Simulation summary

Crystal; Space group; Functional; Remark; Result
orthorhombic BaSr2Ta3O9; Cmmm, no. 65; MACE-MPA-0 (machine-learned potential); -; enthalpy of formation -3.0 eV atom⁻¹
SrMnAsBi; I4/mmm; r2SCAN; -; magnetization M 0.0 μ_B/atom
monoclinic TaNb2PO10; Pm, no. 6; TPSS; doubtful: it includes the strain energy of another functional's geometry; enthalpy of formation -2.3 eV atom⁻¹
Nb2CSb MAX phase; -; r2SCAN; -; cell volume per atom 16 A^3/atom